First-principles data

Co substituting for W in free-standing monolayer 2H-WSe₂ by HSE06 (remark: a hybrid suits the metal reservoir poorly; a lower bound, as the guest's own compounds aren't counted; not checked against measurements) → defect formation energy in the neutral charge state, W-rich limit, hcp Co reference 3.48 eV, defect formation energy in the neutral charge state, Se-rich limit, hcp Co reference 1.54 eV
polar orthorhombic (Pca21) HfO₂ with La on 6.25% of the cation sites and Ta on 6.25% of the cation sites, zero stress, single Hf₂₈La₂Ta₂O₆₄ SQS, single domain, axis 1 ∥ long axis, axis 3 ∥ P (fluorite reference) by PBEsol (remark: not checked against measurements) → stiffness matrix element C44 86 GPa, stiffness matrix element C55 83 GPa, stiffness matrix element C66 122 GPa
β-Ga₂O₃:Ce (C2/m) with [Ce] = 1.6×10²¹ cm⁻³ (4.17% of the Ga sites), neutral dopants periodically arranged on C_s sites with 6-fold oxygen coordination, undoped lattice constants from r2SCAN, SOC omitted by LAK on r2SCAN geometries (remark: not checked against measurements; dopant states pin the Fermi level, so the carrier count is an estimate) → mean energy of the lowest majority-spin Ce f level in the conduction band (above the valence band edge) 3.76 eV, bottom of the lowest majority-spin Ce f level in the conduction band (above the valence band edge) 3.75 eV, top of the lowest majority-spin Ce f level in the conduction band (above the valence band edge) 3.81 eV, filling of the lowest majority-spin Ce f level in the conduction band 83 %, share on Ce of the lowest majority-spin Ce f level in the conduction band 97 %
CH₂C(CH₂)NC adsorbed on Ni-terminated δ-Ni₂Si(100) (axes b < a < c) by rev-vdW-DF2 (remark: this method missed its lab check) → ΔE_form with CH₄, NH₃ and H₂ gases as the energy reference 4.83 eV
low quartz (O₂Si), Sn-vacancy pair (Sn_Si–V_O), charge 0, atom: Si with 3 O at 1.60 to 1.61 Å and 1 Sn at 2.59 Å, 1.6 Å from the defect by HSE06 ΔSCF on r2SCAN geometries (remark: such values missed their lab check; the frozen core may make Si's shifts 10 to 20% too large) → ΔE_B(Si 2p) relative to the perfect crystal -0.05 eV
a shorted capacitor of polar (Pca21) Hf0.5Zr0.5O2 (001) between Ti-ended TiN(111) electrodes, 8 cation planes thick, ordered alloy, at -2% biaxial strain, rock-salt TiN strained to fit the film, abrupt single-domain model, polarization counted from cubic fluorite by HSE06 band edges on the r2SCAN+rVV10 line-up (remark: this method missed its lab check) → electron barrier height for polarization directed away from the interface 1.43 eV, conduction-band offset from the electrode Fermi level (P toward the interface) 1.00 eV, hole barrier height for polarization directed away from the interface 4.35 eV, hole Schottky barrier height with polarization pointing toward the interface 4.78 eV
the reaction CH2CC* + O* → CHCC* + OH* on Mo(111) by harmonic transition-state theory on r2SCAN+rVV10//rev-vdW-DF2 (remark: the same calculation in rev-vdW-DF2 missed its lab check on barriers) → 200 °C forward rate constant per site at unit coverages, log10(k/s⁻¹) 0.5, 300 °C forward rate constant per site at unit coverages, log10(k/s⁻¹) 2.7, 400 °C forward rate constant per site at unit coverages, log10(k/s⁻¹) 4.2, log10 of the backward rate constant in site⁻¹ s⁻¹ at 300 °C and unit coverages 6.5
diamond-cubic Ge [Fd-3m], Pt on Ge's site, neutral, 1e20 defects/cm³ by PBEsol (partly with r2SCAN force constants) + T-matrix and Boltzmann transport (remark: the same calculation in r2SCAN missed its lab check; rough, as its electronic state depends on the k-points; the host's gap nearly or wholly closes in this functional; rough, as an atom is too loosely held to be harmonic; the force constants are rough) → κ_ph at room temperature for a 20 nm phonon-boundary scattering length 5.16 W/(m·K), κ_ph at room temperature for a 100 nm phonon-boundary scattering length 8.55 W/(m·K), κ_ph at room temperature for a 1000 nm phonon-boundary scattering length 11.1 W/(m·K)
polar orthorhombic HfO₂ (space group Pca2_1) with 6.25% of the cations replaced by La and 3.12% of the anions replaced by F, zero stress, one Hf₃₀La₂O₆₂F₂ special quasirandom structure (SQS) by HSE06 (remark: not checked against measurements) → B_H 202 GPa, modulus of rigidity (Hill average) 105 GPa
aqueous-phase deprotonation reaction [Ru(OH)(H₂O)₅]²⁺ → [Ru(OH)₂(H₂O)₄]⁺ + H⁺ by r2SCAN-D4/SMD//B3LYP-D4 with no outer waters and a literature proton hydration energy (remark: the same calculation in ωB97M-V/SMD missed its lab check; the method's mean absolute error on like measurements is 4.0 log units) → acid dissociation constant (pKa) at 25 °C -0.9
reaction of Rh(CH₃CH(CH₂)CH₃)F₅* with H* to form RhF₅* and CH₃CH(CH₃)CH₃* on Al/Rh-terminated RhAl(110) by harmonic transition-state theory on RPBE//rev-vdW-DF2 (remark: only an estimate, as no saddle converged; a reactant or product has no intact minimum) → log10 of the backward rate constant in site⁻¹ s⁻¹ at 300 °C and unit coverages -15.8
gas-phase dissociative electron attachment e⁻ + Sb(vinyl)Cl2 → Sb(vinyl)Cl + Cl⁻ by B2GP-PLYP-D3(BJ)//ωB97X-D3(BJ) (remark: not checked against measurements) → thermodynamic threshold energy at 0 K -0.17 eV
γ2-CoZn₁₃, r2SCAN-optimized geometry, lattice parameters a > b > c by PBEsol → mean Fermi velocity v_F 8.88 ×10⁵ m/s
polar o-phase of ZrO₂ (Pca2₁), coherent with the (111) plane of the polar phase at -2% biaxial strain, in its own most stable orientation by PBEsol (remark: not checked against measurements) → relative energy with respect to the ferroelectric Pca2_1 film -0.4 meV per formula unit
clean (0001) facet of Ru, reaction Ru(tmm)(CO)3 → Ru(tmm)(CO)2* + CO* (Ru(tmm)(CO)3 = tricarbonyl(trimethylenemethane)ruthenium) at a full inhibitor layer of trimethylamine (bound by NMe3 → C3H8N* + ½ H2; 3.2 per nm²), less one molecule per cell,, 1.57 nm² slab cell, gas phase at 10 Pa by transition-state theory on optB88-vdW//r2SCAN+rVV10 (remark: not checked against measurements; from a constrained structure, not a true saddle; the inhibitors move aside, over an unknown barrier; the top may be a constrained point on the way into the layer; with estimated vibrations) → common logarithm of the net per-site reaction rate in s⁻¹ at 150 °C, competition from other reactions ignored -0.3, common logarithm of the net per-site reaction rate in s⁻¹ at 250 °C, competition from other reactions ignored -0.4, common logarithm of the net per-site reaction rate in s⁻¹ at 350 °C, competition from other reactions ignored -0.4
SiF2 adsorbed on Si-terminated C54-TiSi2(111) by detailed balance with unit sticking on rev-vdW-DF2 (remark: this method missed its lab check on binding energies) → log₁₀ of the desorption rate coefficient in s⁻¹ at 200 °C -0.3, log₁₀ of the desorption rate coefficient in s⁻¹ at 300 °C 2.6, log₁₀ of the desorption rate coefficient in s⁻¹ at 400 °C 4.6
amorphous Al₂O₃ surface with an OH density of 7.2 nm⁻², reaction Hf(NEtMe)4 → Hf(NEtMe)3* + NEtMe* (Hf(NEtMe)4 = tetrakis(ethylmethylamido)hafnium), 2.22 nm² supercell by r2SCAN+rVV10 (remark: this method missed its lab check on barriers; one patch of a glass that a learned potential made; the slab has a lower form) → apparent barrier (transition state vs. separated reactants) -0.67 eV
AlIr [Pm3̄m, cubic], isolated [100] wire in vacuum, 0.48 nm in diameter,, modeled as a periodic Al₂Ir₂ cell of 4 atoms by r2SCAN (remark: magnetic here, unlike the bulk, perhaps spuriously) → mean change in bond length after relaxation, relative to the as-cut structure -4.0 %, largest center-to-center distance between atoms across the nanowire 2.9 Å
CO₂ adsorbed on Si-terminated PtSi(011) (axes b < a < c) by rev-vdW-DF2 → ΔZPE of adsorption -0.01 eV, net charge of the adsorbed species by Bader analysis -1.40 e, ΔΦ upon adsorption (1 adsorbate per 1.58 nm²) 0.43 eV, highest unscaled harmonic adsorbate frequency ω_max 1737 cm-1
a-In-Zn-O (cation ratio In:Zn = 1:3), Zn atom (bonded to 4 O at 1.93 to 1.98 Å) (the lower in coupling of 2 such), melt-quench model no. 2, without defects by LAK on r2SCAN geometries (remark: such values missed their lab check; a learned potential made the glass) → nuclear quadrupole coupling constant C_Q of ⁶⁷Zn -12.8 MHz
regular Si-O bond near the interface of SiO2 on Si(001), 0.7 Å into the amorphous SiO2 from interface 1, total charge 0, reaction: among the atoms of Si-O + H2, a step that breaks H-H and forms Si-H and O-H by HISS + transition-state theory with a kT/h prefactor (remark: one path at one site in one model; a more direct path may be much lower; not checked against measurements) → log10 of the forward rate constant (s⁻¹) from the ZPE-corrected barrier at 125 °C -18.0, log10 of the forward rate constant (s⁻¹) from the ZPE-corrected barrier at 400 °C -5.1, log10 of the ZPE-corrected reverse rate constant in s⁻¹ at 125 °C 6.2, log10 of the ZPE-corrected reverse rate constant in s⁻¹ at 400 °C 9.2
initially bare cubic TaN(100), after adsorbing 10.4 Cl per nm², reaction 1/2 Cl2(g) → Cl(surface), 0.77 nm² cell by RPBE//r2SCAN+rVV10 (remark: not checked against measurements; a rebuilt layer, which a real surface needn't reach; r2SCAN+rVV10's magnetism here may be an artefact; the slab may be too thin; the starting surface has a lower form) → avg. reaction energy, zero to current coverage -1.90 eV, mean differential reaction energy over the coverage step from 7.8 per nm² to this coverage -1.36 eV
diamond cubic Si, Pt at a substitutional site, most stable configuration of each charge state by DD-r2SCAN → relaxation volume of the defect with charge +1, electron chemical potential at the VBM -1.3 Å3, V_rel (q = +1, E_F = CBM) -4.0 Å3, lowest (most negative or least positive) strain derivative of the formation energy among defect orientations, (001) biaxial tension, charge state +1, Fermi level at the valence band maximum -32 meV/%, upper bound over defect orientations of the formation energy change per unit tensile biaxial strain in the (001) plane, charge +1, Fermi level at VBM 31 meV/%, rate of change of the formation energy with uniaxial-stress tensile strain along [110], q = +1, Fermi energy at the valence band edge, lowest value over orientations -61 meV/%, strain coefficient of the formation energy (tension positive) for uniaxial loading along [110] with free lateral relaxation, most positive over orientations, charge +1, Fermi level at E_V 31 meV/%
interstitially dissolved F at the (103)[010] symmetric tilt boundary in C11b WSi₂, areal solute density 1/1.00 nm⁻² by RPBE (remark: not checked against measurements) → Rice-Wang embrittlement energy per solute atom, signed negative for embrittlers and positive for cohesion enhancers, solute at its lowest-energy site on either fracture surface -5.08 eV
clean RuAl(110), surface Ru atom (bonded to H, 6 Al and 4 Ru; level with the adsorbate-free surface's top heavy atom; one of 2 alike) beside reacted PH3 (split into HP (on Ru) and 2 × H (on Ru)), areal coverage of 1.00 per square nanometer by r2SCAN ΔSCF on r2SCAN+rVV10 geometries (remark: its lab check passed, but had no case like this; its calibration, in a metal, may not carry over; other products may be lower) → E_B(Ru 3d5/2) (E_F = 0, calibrated to one experimental line) 278.61 eV
NH₂/NH-terminated amorphous Si₃N₄ (4.3 NH₂/nm², 4.3 NH/nm²), MoCl5 adsorbed on a full inhibitor layer of butylamine (bound by BuNH2 → C4H11N*; 1.7 per nm²), 1.16 nm² slab cell, gas phase at 10 Pa by transition-state theory on optB88-vdW//r2SCAN+rVV10 (remark: not checked against measurements; one patch of a glass that a learned potential made; the slab has a lower form; with estimated vibrations) → log10 θ_eq of the intact molecule at 400 °C, neglecting reactions 0.0
GaMe3 adsorbed on hydroxylated bixbyite Y2O3(111), with 3.1 bridging OH per nm², molecular adsorbate, areal density 0.52 nm⁻² by ωB97M-V//r2SCAN+rVV10 (remark: not checked against measurements) → adsorption energy E_ads (negative = exothermic) -2.01 eV
the aqueous equilibrium [AlCl(H2O)5]²⁺ ⇌ [AlCl(OH)(H2O)4]⁺ + H⁺ by DLPNO-CCSD(T)/CBS//B3LYP-D4 plus ωB97M-V/SMD solvation with no outer waters and a literature proton hydration energy (remark: the same calculation in ωB97M-V/SMD missed its lab check; the method's mean absolute error on like measurements is 4.4 log units) → acid dissociation constant (pKa) at 25 °C 0.4
GeH₂(OH)-GeH₃ + F⁻ reaction in water (Ge-Ge cleavage, Ge cluster model), associative pathway, 3 additional explicit waters, etchant concentration 1 mol/L by ωB97M-V/SMD//B3LYP-D4 (remark: this method missed its lab check; no saddle was found, so a constrained structure stands in for it; in ωB97M-V/SMD it lies below a neighboring minimum, so is no barrier from that side) → free-energy change at 25 °C on going from the isolated reactants to the third transition state (formation of the Ge-O bond) 109.3 kJ mol⁻¹
amorphous Al2O3 between W(110) electrodes with 6.2 more O per nm², mean line of the regular Al atoms 3 to 5.5 Å from the metal in the amorphous Al2O3 in a stack by r2SCAN ΔSCF (remark: one small model of the interface; the stack has a lower, rebuilt form; the oxide's binding energies are probably too high) → E_B(Al 2p) relative to E_F, calibrated to one measured peak 75.48 eV
InGaZnO₄ (amorphous, low density, 5.24 g/cm³), In atom (bonded to 5 O; 2.72 Å from the defect) at an O vacancy holding one H (charge -1; as H on metal; the missing O was bonded to 1 In, 1 Ga and 1 Zn; nearest metals In at 1.5 Å, Ga at 1.7 Å, Zn at 1.9 Å, Zn at 3.4 Å and Zn at 3.4 Å) by HSE06 on r2SCAN geometries (remark: such values missed their lab check, which had only other elements; a learned potential made the glass; metals trap two of the electrons, and in HSE06 such forms are almost never as stable as charge +1) → C_Q (e²qQ/h) of ¹¹⁵In -237 MHz
Si₄₀C₄₄H₆₀ model of a-SiC:H at 42 at% H, one H2O molecule, lowest-energy interstitial site of one cell, centre 2.45 Å from the nearest pristine host atom, shortest nonbonded contact H···H 1.74 Å by r2SCAN on r2SCAN+rVV10 geometries (remark: not checked against measurements; the glass is a bond-switching model) → E_sol (vs. free gas, < 0 if bound) -0.22 eV